Calculated properties

PBE0-D3(BJ)//ωB97X-D3(BJ) gives the gas-phase dissociative ionization e⁻ + MoCp2(OH)2 → MoCp(OH)2⁺ + Cp + 2 e⁻ (remark: not checked against measurements; a ground state's spin is unsure) a thermochemical threshold Eth(0 K) of 8.65 eV.
PBE0-D3(BJ)//ωB97X-D3(BJ) gives the gas-phase dissociative ionization e⁻ + AlMe2(OSiMe3) → AlMe2⁺ + OSiMe3 + 2 e⁻ (remark: not checked against measurements) a thermochemical threshold Eth(0 K) of 11.80 eV.
B2GP-PLYP-D3(BJ)//ωB97X-D3(BJ) predicts that the gas-phase dissociative ionization e⁻ + ZnMeI → ZnMe + I⁺ + 2 e⁻ (remark: not checked against measurements) has a thermochemical threshold Eth(0 K) of 13.72 eV.
r2SCAN-D4//ωB97X-D3(BJ) gives the dissociative (e,2e) ionization of gas-phase SiCl(OH)3 to OH⁺ and neutral SiCl(OH)2 (remark: not checked against measurements) a thermochemical threshold Eth(0 K) of 18.49 eV.
B2GP-PLYP-D3(BJ)//ωB97X-D3(BJ) gives the gas-phase dissociative electron attachment e⁻ + SiMe(NHMe) → Si(NHMe) + CH3⁻ (remark: not checked against measurements) a thermochemical threshold Eth(0 K) of 3.08 eV.
r2SCAN-D4//ωB97X-D3(BJ) gives the gas-phase EI fragmentation pathway SnCl3I + e⁻ → SnCl3 + I⁺ + 2e⁻ (remark: not checked against measurements) a thermochemical threshold Eth(0 K) of 12.71 eV.
ωB97M-V//ωB97X-D3(BJ) predicts that the gas-phase ion-pair formation e⁻ + Ru(CNMe) → Ru⁺ + CNMe⁻ (as loosely held pieces) + e⁻ (CNMe: methyl isocyanide) (remark: not checked against measurements; an atom's spin-orbit lowering may be too small) has a thermochemical threshold Eth(0 K) of 8.85 eV.
ωB97M-V//ωB97X-D3(BJ) gives the gas-phase dissociative ionization e⁻ + GeCl2(NMe3) → GeCl2 + NMe3⁺ + 2 e⁻ (remark: not checked against measurements) a thermochemical threshold Eth(0 K) of 8.87 eV.
B2GP-PLYP-D3(BJ)//ωB97X-D3(BJ) predicts that dissociative electron capture by gaseous SeO2(OH)2 to form atomic oxygen and SeO(OH)2⁻ (a loose cluster of fragments) (remark: not checked against measurements) has a thermochemical threshold Eth(0 K) of 0.46 eV.
ωB97M-V//ωB97X-D3(BJ) predicts that the dissociative attachment process e + HfCl4(AsH3) → Cl + HfCl3(AsH3)⁻ in the gas phase (remark: not checked against measurements; a ground state's spin is unsure) has a thermochemical threshold Eth(0 K) of 4.10 eV.
B2GP-PLYP-D3(BJ)//ωB97X-D3(BJ) gives the gas-phase dissociative electron attachment e⁻ + Pd(allyl)H → PdH⁻ + allyl (remark: not checked against measurements) a thermochemical threshold Eth(0 K) of 1.05 eV.
PBE0-D3(BJ)//ωB97X-D3(BJ) gives the gas-phase dissociative electron attachment e⁻ + SnH(OMe) → Sn(OMe) + H⁻ (remark: not checked against measurements) a thermochemical threshold Eth(0 K) of 1.99 eV.
r2SCAN-D4//ωB97X-D3(BJ) gives the gas-phase electron-impact dissociative ionization e + LaCl3(OH2) → LaCl3⁺ + H2O + 2e (remark: not checked against measurements) a thermochemical threshold Eth(0 K) of 10.84 eV.
ωB97M-V//ωB97X-D3(BJ) gives the dissociation of an isolated CHF2CHF molecule into CHF2CH and F⁻ upon capture of a free electron (parent molecule: 1,2,2-trifluoroethyl radical) (remark: not checked against measurements) a thermochemical threshold Eth(0 K) of 1.89 eV.
ωB97M-V//ωB97X-D3(BJ) gives the gas-phase dissociative electron attachment e⁻ + Zn(OH)(Me-amd) → Zn(OH) + Me-amd⁻ (Me-amd: N,N'-dimethylacetamidinato) (remark: not checked against measurements) a thermochemical threshold Eth(0 K) of 1.95 eV.
ωB97M-V//ωB97X-D3(BJ) predicts that the gas-phase dissociative ionization e⁻ + FeI2(CO) → FeI2⁺ + CO + 2 e⁻ (remark: not checked against measurements; a ground state's spin is unsure) has a thermochemical threshold Eth(0 K) of 10.07 eV.
CCSD(T)//ωB97X-D3(BJ) gives the I⁻ + W channel in DEA to gaseous WI (remark: not checked against measurements; a ground state's spin is unsure) a thermochemical threshold Eth(0 K) of -0.12 eV.
ωB97M-V//ωB97X-D3(BJ) gives the gas-phase ion-pair formation e⁻ + TaCl4(OiPr) → TaCl3(OiPr)⁺ + Cl⁻ + e⁻ (remark: not checked against measurements) a thermochemical threshold Eth(0 K) of 6.60 eV.
ωB97M-V//ωB97X-D3(BJ) gives the gas-phase ion-pair formation e⁻ + InMe2I → InMe2⁺ + I⁻ + e⁻ (remark: not checked against measurements) a thermochemical threshold Eth(0 K) of 6.03 eV.
ωB97M-V//ωB97X-D3(BJ) predicts that the gas-phase dissociative electron attachment e⁻ + AlMe2(dmae) → AlMe2 + dmae⁻ (dmae: 2-dimethylaminoethoxo) (remark: not checked against measurements) has a thermochemical threshold Eth(0 K) of 4.22 eV.
PBE0-D3(BJ)//ωB97X-D3(BJ) gives the gas-phase dissociative ionization e⁻ + SnH2(OMe) → SnH(OMe)⁺ + H + 2 e⁻ (remark: not checked against measurements) a thermochemical threshold Eth(0 K) of 9.95 eV.
CCSD(T)//ωB97X-D3(BJ) gives the gas-phase ion-pair formation e⁻ + CH2FO → HCOF⁺ + H⁻ + e⁻ (parent molecule: fluoromethoxy radical) (remark: not checked against measurements) a thermochemical threshold Eth(0 K) of 11.96 eV.
ωB97M-V//ωB97X-D3(BJ) gives the gas-phase dissociative electron attachment e⁻ + Rh(C5Me5)(CO) → Rh(C5Me5)⁻ + CO (remark: not checked against measurements; a ground state's spin is unsure) a thermochemical threshold Eth(0 K) of 1.38 eV.
r2SCAN-D4//ωB97X-D3(BJ) predicts that the gas-phase dissociative ionization e⁻ + Ga(OEt)3 → Ga(OEt)2 + OEt⁺ (rearranged) + 2 e⁻ (remark: not checked against measurements) has a thermochemical threshold Eth(0 K) of 9.89 eV.